First-principles data

CdO (#225), (001) in-plane biaxial strain of +2.4% | DFT-PBEsol | calculated electronic band gap: 0.00 eV [observed: unstrained CdO (rock-salt, Fm-3m): band gap = 0.8 eV (298 K, indirect)]
CaMg2Se3 (#71), lattice parameters set to CaMg2S3 values | N12-SX | calculated electronic band gap: 3.19 eV
GeClBr (#31) | HLE17 | calculated electronic band gap: 2.98 eV
NbMnRuIr (#216), (111) in-plane biaxial strain of +0.5% | HSE12s | calculated electronic band gap: 0.00 eV
LiCuP2 (#12), lattice parameters set to LiAuP2 values | DFT-HSE06 | calculated electronic band gap: 0.71 eV
HfSn2Se6 (#12) | HSE06+D3(BJ) | calculated electronic band gap: 0.78 eV
CuGaSnTe4 (#82), lattice parameters set to CuAlSnTe4 values | vdW-DF-cx | calculated electronic band gap: 0.35 eV
4H-ZnS (#186), (0001) in-plane biaxial strain of +1.2% | DFT-PBEsol | calculated electronic band gap: 2.03 eV [observed: unstrained ZnS (4H, P63mc): band gap = 3.85 eV]
ZnGeO3 (#2) | DFT-HSE06 | calculated electronic band gap: 4.11 eV
Cs2NaInI4 (P2/m), +3% biaxial strain in the (001) plane | DFT-HSE06 | calculated electronic band gap: 3.42 eV
TiSi2C3 (#186), +2% uniaxial strain parallel to [0001] | DFT-HSE06 | calculated electronic band gap: 1.69 eV
HfTiCu4Al2 (#187) | DFT-PBEsol | calculated electronic band gap: 0.00 eV
GaIn4P2As3 (#44), (001) in-plane biaxial strain of +1% | DFT-r2SCAN | calculated electronic band gap: 0.45 eV
B19 WIr (#51), +1.5% (100) biaxial strain, out-of-plane dimension fixed | SCAN | calculated electronic band gap: 0.00 eV
BaPbF6 (#148), +2.25% shear, axes [1-100] and [0001] | LAK | calculated electronic band gap: 3.96 eV
H2As2ZrO6 (#147) | HISS | calculated electronic band gap: 7.15 eV
V7Cr (#139), +3% (001) biaxial strain, out-of-plane dimension fixed | r2SCAN-L | calculated electronic band gap: 0.00 eV
Zn4S3Te (#160), -4.5% uniaxial strain parallel to [0001] | PBE0 | calculated electronic band gap: 2.09 eV
AlBN2 (#115), (001) in-plane biaxial strain of +1% | DFT (LDA) | calculated electronic band gap: 2.56 eV
BaAg2Cl8 (#97) | N12-SX | calculated electronic band gap: 1.88 eV
YScAlN3 (P3m1), +0.8% uniaxial strain along [1-100] | DFT (LDA) | calculated electronic band gap: 0.21 eV
Ag4Pt2InAl (#187) | r2SCAN+SOC | calculated electronic band gap: 0.00 eV
Y2RuAgC (P4/mmm) | DFT-HSE06 | calculated electronic band gap: 0.00 eV
MoCd4 (#229) | WC | calculated electronic band gap: 0.00 eV